RPBE//rev-vdW-DF2 run on the reaction CH3CH* → CH2CH* + H* on Ru/Si-terminated CsCl-type RuSi(110) finished: activation energy (Ea) relative to the adsorbed reactant state = 0.54 eV
r2SCAN+rVV10 run on SiHCl₃ on an otherwise clean Mo(110) surface, non-dissociative adsorption, θ = 0.89 nm⁻² (remark: at best metastable, as a reacted form is lower in r2SCAN+rVV10) finished: shortest Cl(adsorbate)-Mo(surface) bond length = 2.77 Å, largest adsorption-induced change in Si-Cl bond length = 0.018 Å, largest adsorption-induced change in Si-H bond length = 0.003 Å
r2SCAN+rVV10 run on Al grown pseudomorphically on the clean ZrN(100) surface, film thickness of 3 monolayers finished: work function, φ = 4.42 eV, shortest interfacial bond length to substrate N = 1.97 Å, q_Bader per atom (first layer) = 0.29 e, absolute Hirshfeld spin moment per atom of the top layer = 0.00 μ_B
r2SCAN run on wurtzite Al₀.₈₃Sc₀.₁₇N alloyed with Y at 8.33% of the cation sites, zero stress, one Al₃₆Sc₈Y₄N₄₈ SQS supercell, best unconstrained minimum-energy path found for switching 48 f.u. (remark: not checked against measurements) finished: switching barrier Eb = 59.5 meV per formula unit
ωB97M-V//ωB97X-D3(BJ) run on WCl⁻ + F dissociation channel of electron attachment to an isolated WFCl molecule (remark: not checked against measurements; a ground state's spin is unsure) finished: reaction threshold energy from thermochemistry at 0 K = 4.55 eV
r2SCAN run on amorphous InGaZnO_x (In/Ga/Zn molar ratio 1/2/1), In atom (with a share of the trapped electrons; neighbours O at 2.10, 2.16 and 2.35 Å; nearest metal Zn at 2.76 Å; 2.58 Å from the defect) at interstitial H (charge -1; as a hydroxyl; nearest metals Ga at 2.4 Å, Zn at 2.5 Å, Zn at 2.5 Å, In at 2.6 Å and Ga at 2.8 Å) (remark: a learned potential made the glass; metals trap two of the electrons, and in HSE06 such forms are almost never as stable as charge +1) finished: ns(defect) − ns(no defect) within the same atom's sphere = 0.26
r2SCAN+rVV10 run on OH-terminated amorphous SiO₂ (4.1 OH nm⁻²), band of the antisymmetric Si-O stretch of O bonded to two Si (mixed with the Si-O stretch of OH bonded to Si; the lower in wavenumber of 2 such; one mode per cell) at the reacting site after the step O-H* + O-SiMe2(NMe2)* → (O)2SiMe2* + HNMe2 (earlier: SiMe2(NMe2)2 binds at O-H and loses NMe2 as HNMe2), slab model with a cell area of 1.5 nm² (remark: not checked against measurements; one small patch, and a learned potential made the glass; the product may have lower forms) finished: infrared intensity per cell for polarization perpendicular to the surface = 0.3 km/mol
HSE06 on r2SCAN geometries run on amorphous oxide of In and Ga in the atomic ratio 1:5, O atom (neighbours Ga at 1.91 Å (which has 4 O), Ga at 1.97 Å (4 O), Ga at 2.10 Å (4 O); 1.66 Å from the defect) at an O vacancy (charge +1; the missing O was bonded to 3 Ga; nearest metals Ga at 1.8 Å, Ga at 1.8 Å, Ga at 2.0 Å, Ga at 3.3 Å and Ga at 3.5 Å) (remark: a learned potential made the glass; this form is never the stable one in HSE06) finished: s-orbital spin population in the atom's PAW sphere = 0.011 electrons, l = 1 projected spin population in the atom's PAW augmentation sphere = 0.044 electrons